Simulation summary

[PBEsol ΔSCF on r2SCAN+rVV10 geometries] bare AlN(10-10), surface Al atom (bonded to 3 N, and to O of the adsorbate; level with the adsorbate-free surface's top heavy atom; Al-N 1.83 to 1.94 Å, Al-adsorbate O 1.90 Å) beside intact adsorbed CoCp(CO)2, coverage 1.08 per nm² (remark: its lab check passed, but had no case like this): Al 2p3/2 binding energy shift relative to the substrate peak = 1.26 eV
[HSE06 ΔSCF on r2SCAN+rVV10 geometries] a-Al2O3 (7.2 OH/nm²), surface Al atom (bonded to 5 O, and to O of the adsorbate; 2.0 Å below the adsorbate-free surface's top heavy atom) beside intact adsorbed Ti(OiPr)4, coverage 0.45 per nm² (remark: its lab check passed, but had no case like this; one small patch, and a learned potential made the glass; the surface is metastable, as it has a lower form; a bond of the surface opens): Al 2p3/2 binding energy shift relative to the substrate peak = 0.63 eV